Simulation summary

* Fe3Sn(110) surface (#225), d_slab = 8.4 Å: RPBE D(E) averaged from about 0.2 eV below to about 0.2 eV above E_F 0.837 states/eV per atom, spin polarization ratio near the Fermi energy -50.54 %, maximum atom-resolved spin moment 2.570 μ_B